DFT results

We ran harmonic transition-state theory on r2SCAN+rVV10//rev-vdW-DF2 on CH3CHCH2* dissociating to CH2CHCH2* + H* on Al/Cu-terminated θ-CuAl2(101) (remark: the same calculation in rev-vdW-DF2 missed its lab check on barriers) and found that its log10(k_1/s⁻¹), forward step, T = 200 °C is 8.3, its log10(k_1/s⁻¹), forward step, T = 300 °C is 9.3, its log10(k_1/s⁻¹), forward step, T = 400 °C is 9.9 and its reactive sticking coefficient at 300 °C (log10) is -4.0. When a Sb substitutional on Ge complexed with the Ge vacancy (Sb_Ge–V_Ge) in rutile germanium dioxide in P42/mnm (charge -2, spin 1/2, about C1 symmetry, nucleus: Sb with 6 O at 1.86 to 2.04 Å, part of the defect, 4.44 Å from the atom with the most spin) is calculated with hybrid DFT (HSE06) (remark: the isotropic part lacks core polarization), the ¹²¹Sb HFC tensor principal value closest to zero is -3.11 MHz, the principal component of the ¹²¹Sb hyperfine A tensor with the middle absolute value is -3.58 MHz and the ¹²¹Sb principal hyperfine coupling constant of largest magnitude is -3.77 MHz. We ran LDA on r2SCAN+rVV10 geometries on a shorted capacitor of polar (Pca21) Hf0.5Zr0.5O2 (001) between Ta-ended TaN(111) electrodes (8 cation planes thick, ordered alloy, rock-salt TaN strained to fit the film, abrupt single-domain model, polarization counted from cubic fluorite, with 1/2 O removed and 1/2 F added for each outermost cation at its top interface, polarized toward the top interface) (remark: the same calculation in HSE06 missed its lab check; an electrode reconstructed) and found that its Φ_n (P pointing away from the interface) is 0.65 eV, its Schottky barrier for electrons Φ_Bn (P toward the contact) is 1.28 eV, its hole SBH at the interface on the tail side of the polarization vector is 3.35 eV and its depth of the valence-band maximum below the electrode Fermi level (P toward the interface) is 2.71 eV. When interstitial S (S_i) diffusion in ruthenium dioxide (RuO2) in P42/mnm (highest-D direction, nearly independent of orientation) is calculated with r2SCAN + harmonic transition-state theory (remark: not checked against measurements; run without spin, though r2SCAN would give the crystal moments; a lower path may have been missed; most of the impurity would be trapped at vacancies, so a measured diffusivity would be lower), the log10 of the diffusion coefficient in m²/s at 100 °C is -29.0, the log10 of the diffusion coefficient in m²/s at 400 °C is -18.9, the log10 of the diffusion coefficient in m²/s at 800 °C is -14.2, the diffusion activation energy Q (from the slope of the Arrhenius plot at 400 °C) is 1.69 eV and the base-10 logarithm of the Arrhenius prefactor for diffusion in m²/s at 400 °C is -6.3. We ran r2SCAN+rVV10 on C-substituted o-HfO2 (Pca2₁, polar) with C on 1.56% of anion sites and compensating vacancies on 1.56% of O sites (Hf32CO62 periodic cell, no epitaxial constraint, relaxed lattice) and found that its mean q_B(Hf) is 2.71 e, its mean q_B(O) is -1.37 e and its mean q_B(C) is -2.04 e. We ran DFT (r2SCAN) on a regular Si-Si bond with added 2 H near the interface of SiO2 on Si0.75Ge0.25(001) strained to Si (1.5 Å into the Si0.75Ge0.25 from interface 1) (remark: one site in one model; includes a wider rearrangement of the stack; its depth differs with its charge; not checked against measurements) and found that its binding energy (positive if bound) relative to 2 separate atoms of interstitial H 8.3 Å into the Si0.75Ge0.25 (Fermi level at the VBM of Si0.75Ge0.25) is 1.98 eV, its binding energy (positive if bound) relative to 2 separate atoms of interstitial H 8.3 Å into the Si0.75Ge0.25 (Fermi level at mid-gap of Si0.75Ge0.25) is 2.40 eV and its binding energy (positive if bound) relative to 2 separate atoms of interstitial H 8.3 Å into the Si0.75Ge0.25 (Fermi level at the CBM of Si0.75Ge0.25) is 1.83 eV. We ran HSE06 on r2SCAN geometries on Ga-site Cd in the core of the 30° Ga-core Shockley partial in gallium antimonide (GaSb) in F-43m (Burgers vector 1/6⟨112⟩, line along ⟨110⟩, glide plane (111), core structure: glide set, with its core atoms paired along the line, one defect per 17.3 Å of line) (remark: not checked against measurements; an electronic state is unsure) and found that its stable q (core site, E_F − E_V = E_g/2) is -1 e and its stable q (bulk site, E_F − E_V = E_g/2) is -1 e. We ran rev-vdW-DF2 on an ordered monolayer of the carboxylic acid C7H6O2 (R-COOH → RCOO* + ½ H2, R = phenyl) on bare Al(111) surface (4.15 molecules/nm², 2 per cell) (remark: not checked against measurements) and found that its Φ_bare is 4.23 eV. We ran rev-vdW-DF2 on CH3CH2OH adsorbed on the Mo(110) surface at an ethylbenzene precoverage of 1.7 nm⁻² (1.75 nm² cell, PhEt: ethylbenzene) (remark: the search may have missed a lower arrangement of the layer) and found that its q_Bader(ads) is -0.08 e, its adsorption-induced work function change is -0.21 eV and its highest harmonic wavenumber of the adsorbate is 3293 1/cm. We ran harmonic transition-state theory on r2SCAN+rVV10//rev-vdW-DF2 on Al(CH3)3* ⟶ Al(CH3)2* + CH3* on Al/Ir-terminated IrAl(110) with a PF3 areal density of 2.9 per nm² (cell cross-section 1.02 nm^2) (remark: the same calculation in rev-vdW-DF2 missed its lab check on clean surfaces' barriers; a bond is so stretched that an adsorbate may be little more than its pieces; an adsorbed state may be short-lived; no saddle, as the path falls straight to the products) and found that its log10(k_1/s⁻¹), forward step, T = 200 °C is 13.0, its log10(k_1/s⁻¹), forward step, T = 300 °C is 13.1 and its log10(k_1/s⁻¹), forward step, T = 400 °C is 13.1. We ran r2SCAN+rVV10 on a loss peak (mostly the bend of OH bonded to Mo and Si) in the infrared difference spectrum (after less before, reacting groups only, field normal to the surface, 20 cm-1 line width) of the step O-H* + O-MoOCl3* → (O)2MoOCl2* + HCl (earlier: MoOCl4 binds at O-H and loses Cl as HCl) on amorphous SiO2 with 4.1 OH per nm² (1.5 nm² cell) (remark: such values missed their lab check in r2SCAN+rVV10; one small patch, and a learned potential made the glass; the product may have lower forms) and found that its harmonic frequency is 1223 1/cm. When a Ga atom (with a share of the trapped electrons; neighbours O at 1.85, 1.88 and 1.90 Å; nearest metal Zn at 2.49 Å; 4.39 Å from the defect) at interstitial H (charge -1; as a hydroxyl; nearest metals Ga at 2.3 Å, Zn at 2.4 Å, Ga at 2.5 Å, Ga at 2.5 Å and Zn at 2.7 Å) in amorphous Ga-Zn-O with Ga:Zn = 2:1 is calculated with DFT (r2SCAN) (remark: a learned potential made the glass; metals trap two of the electrons; includes a lasting rearrangement of the glass), the n_s(defect) − n_s(no defect) within the same atom's sphere is 0.07. We ran RPBE//r2SCAN+rVV10 on the reaction HCl(g) → HCl(surface, split or whole) on (111)-oriented bixbyite Y2O3 hydroxylated to 3.1 bridging OH per nm² and then covered with 2.1 adsorbed HCl per nm² (1.94 nm^2 surface supercell) (remark: not checked against measurements; a rebuilt layer, which a real surface needn't reach) and found that its mean ΔE_rxn from zero up to this coverage is -1.68 eV and its mean energy change of the reaction on going from 1.0 nm⁻² to this coverage is -1.48 eV. When an O atom (bonded to 2 In, 1 Ga and 1 Zn; to 2 In and 1 Ga without the defect; 3.30 Å from the defect) at an O vacancy holding two H (charge +2; as one H on metal and a hydroxyl; the missing O was bonded to 2 Ga and 1 Zn; nearest metals Ga at 1.9 Å, Ga at 2.2 Å, Zn at 2.6 Å, Ga at 3.0 Å and Ga at 3.6 Å) in amorphous In-Ga-Zn oxide (In:Ga:Zn = 1:4:1) is calculated with HSE06 on r2SCAN geometries (remark: such values missed their lab check; a learned potential made the glass), the oxygen-17 quadrupolar coupling C_Q is 1.94 MHz. We ran TASK on r2SCAN geometries on 4H-SiC (P63mc) with Bi on 0.781% of the Si sites (3.8×10²⁰ cm⁻³) (periodic array of neutral dopants, site beside 4 C (quasi-cubic), at the undoped r2SCAN lattice, site symmetry 3m, no spin-orbit coupling) (remark: not checked against measurements; another form is close in energy, and other methods may prefer it) and found that its calculated doped-minus-undoped band gap difference using the host-like band edges is 0.005 eV. When a vanadium substitutional on La in A-type lanthanum oxide (charge +1, spin 1/2, about Cs symmetry, nucleus: La with 7 O at 2.36 to 2.64 Å, 4.0 Å from the atom with the most spin, mean of 2 alike) is calculated with PBEsol on HSE06 geometries (remark: hardly checked against measurements for such a metal; the isotropic part lacks core polarization), the isotropic part of the ¹³⁹La hyperfine tensor is -1.18 MHz and the anisotropic HF constant b of ¹³⁹La (defined by A∥ = a + 2b) is -0.39 MHz. We ran DFT (r2SCAN) on a Sn substitutional on P (Sn_P) in 3C-gallium phosphide (net charge -1 e) and found that its q_Bader(Ga) averaged over 4 atoms 2.5 Å from the defect center is 0.56 e and its q_Bader(P) averaged over 12 atoms 3.9 Å from the defect center is -0.80 e. We ran rev-vdW-DF2 on the band of the O-H stretch of OH bonded to Ga and In (one mode per cell) at the reacting site before the step O-H* + SiH3(NiPr2) → O-SiH3* + HNiPr2 on amorphous InGaZnO4 with 6.9 OH per nm² (1.2 nm² cell) (remark: such values missed their lab check in r2SCAN+rVV10; one small patch, and a learned potential made the glass) and found that its harmonic frequency is 3644 1/cm. We ran HISS on an As dangling bond backed by two Ga and one As, near the Al2O3/As-terminated GaAs(001) interface (1.2 Å into the GaAs from interface 1, the upper As-terminated (001) face of GaAs against Al2O3, total charge -1, reaction: As-H + H in a bond of the channel → bare As + H2) (remark: one path at one site in one model; the bonds that change differ from those named; more than one step, with one saddle converged; not checked against measurements) and found that its forward reaction barrier is 1.50 eV and its reverse reaction barrier is 1.30 eV. We ran rev-vdW-DF2 on TiCl4 coadsorbed with a pre-existing N(CH3)2 adlayer (3.7 per nm²) on Si-terminated C54-TiSi2(111) (cell cross-section 1.36 nm^2) and found that its maximum Ti-Cl bond length within the adsorbate is 2.23 angstrom. We ran rev-vdW-DF2 on an ordered monolayer of the alkene C6H12 (Si-H* + R-CH=CH2 → Si-CH2CH2R*, R = butyl) on H–Si(110) (one H on each surface Si) (4.79 molecules/nm², 2 per cell) (remark: this kind of calculation missed its lab check) and found that its d_SAM (top uncoated-surface atom to top adsorbate atom, excl. H) is 8.0 angstrom. We ran hybrid DFT (HSE06) on a Zn atom (bonded to 4 O at 1.89 to 2.21 Å; 2.1 Å from the defect's centre; 0.3 Å into the amorphous InGaZn4O7 from the interface) at an O vacancy (charge +2; 0.1 Å into the amorphous Al2O3 from the interface) in a stack of non-crystalline Al2O3 layer over a non-crystalline InGaZn4O7 underlayer (remark: one small model of the interface; includes a wider rearrangement of the stack) and found that its net charge on Zn from ground-state IAO population analysis is 1.52 e. We ran HISS on P on Si's site with added H near the SiO2/Si(001) interface, model 3 (located in Si, interface 1 at a distance of 0.3 Å) (remark: one site in one model; the passivant doesn't stay bonded at the defect; not checked against measurements) and found that its passivation reaction energy referenced to molecular H2 (E_F at Si mid-gap, negative = exothermic) is -1.17 eV. When N2H4* → 2 NH2* on Cl-precovered Ru(0001) (5.9 Cl/nm²) (cell cross-section 1.02 nm^2) is calculated with harmonic transition-state theory on rev-vdW-DF2 (remark: this method missed its lab check on clean surfaces' barriers), the log10(k_1/s⁻¹), forward step, T = 200 °C is 8.9, the log10(k_1/s⁻¹), forward step, T = 300 °C is 9.7, the log10(k_1/s⁻¹), forward step, T = 400 °C is 10.2 and the log10 of the reverse rate coefficient in s⁻¹ per surface site at 300 °C, for unit coverages of the reacting species is -0.5.